{"compound": "monoclinic Sc9Ti3Mo8Ge4Si12", "space_group": "Pm", "method": "DFT-r2SCAN", "formation energy [eV per atom]": -0.74}
{"compound": "cubic Nb6AuIn", "space_group": "Pm-3", "method": "DFT-r2SCAN", "formation energy [eV per atom]": -0.08}
{"compound": "Lu6IrO12", "space_group": "R-3", "method": "DFT-r2SCAN", "formation energy [eV per atom]": -3.23}
{"compound": "hexagonal CaAg2Al3", "space_group": "P6/mmm", "method": "r2SCAN+rVV10", "formation energy [eV per atom]": -0.29}
{"compound": "tetragonal Li3SnTe", "space_group": "P4/nmm", "method": "DFT-PBEsol", "formation energy [eV per atom]": -0.71}
{"compound": "monoclinic Cu2MgHfO4", "space_group": "C2/m", "method": "r2SCAN+U", "formation energy [eV per atom]": -2.39}
{"compound": "rhombohedral Ni10Ge2AsO16", "space_group": "R-3m", "method": "DFT-r2SCAN", "formation energy [eV per atom]": -1.31}
{"compound": "trigonal Al8C5S2", "space_group": "P-3m1", "method": "rev-vdW-DF2", "formation energy [eV per atom]": -0.41}